Simulation summary

We ran r2SCAN meta-GGA on SrCaBN2H (space group Pnma) and found that its formation enthalpy is -1.1 eV per atom.
When samarium oxide (space group P-3m1) is calculated with r2SCAN meta-GGA, the mass density is 7.89 g/cc and the energy relative to competing phases is 17 meV per atom. Experimentally, Sm2O3 (phase not stated) has a density of 7.43 g/cm³ (approximate).
We ran r2SCAN meta-GGA on YbPtInGa (space group Pnma) and found that its atomic volume is 21 Å3/atom.
When Li2FeAlO4 (space group Pc) is calculated with r2SCAN+U, the bulk modulus is 93 GPa.
We ran r2SCAN+rVV10 on γ′-vanadium pentoxide and found that its bulk modulus is 37 GPa. Experiment gives V2O5 (Pmmn) a bulk modulus of 50 GPa.
We ran DD-r2SCANH with spin-orbit coupling on Ba12Zn11PdZr2S28 (space group Fmm2) and found that its offset of the lowest direct gap above the band gap computed with DD-r²SCANH is 0.03 eV.
When delafossite copper gallium oxide (space group R-3m) is calculated with the study of doping limits (r2SCAN, against HSE06's band edges), the p-type doping limit above the VBM is -0.70 eV and the E_CBM − E_pin for n-type doping is 0.64 eV.
When ScPt7 (space group I4/mmm) is calculated with r2SCAN meta-GGA, the formation enthalpy is -0.6 eV per atom.
When Na2CuP (space group Cmcm) is calculated with r2SCAN meta-GGA, the calculated band gap E_g is 0.8 eV.
We ran r2SCAN+U ΔSCF, scaled to measurement on ordered K0.5Li0.5Ba0.5Sr0.5H3 (space group F-43m) (remark: in a strongly distorted host) and found that its est. first 4f-to-5d transition energy of Ce(III) in absorption is 2.11 eV.
We ran r2SCAN meta-GGA on Ir10Be3Ga7 (space group P4mm) and found that its shear modulus is 115 GPa and its Young's modulus E is 300 GPa.
When KPtGa4Ge2 (space group P4/mmm) is calculated with r2SCAN+rVV10, the shear modulus is 16 GPa and the Young's modulus E is 44 GPa.
We ran r2SCAN meta-GGA on MoSn16Ge15Si31As (space group P1) and found that its formation enthalpy is 0.1 eV per atom.
When Ni3AuN (space group Pm-3m) is calculated with DFT (PBEsol), the formation enthalpy is -0.1 eV per atom.
We ran DFT (PBEsol) on a neutral nitrogen-site vacancy (V_N) in Ti25Mo5N29 (space group P4/m) and found that its total magnetic moment change ΔM upon vacancy formation is 0.00 μ_B.
When Mg6Hf13N19 (space group R-3) is calculated with r2SCAN meta-GGA, the shear modulus is 169 GPa and the Young's modulus E is 409 GPa.